Mg2HfTiO6 [R3]
functional: PBEsol
lowest optical phonon at the zone centre (negative if imaginary): 187.2 cm⁻¹
mean electronic relative permittivity: 4.736
long-wavelength refractive index (mean over directions): 2.176
birefringence (extraordinary less ordinary index): -0.052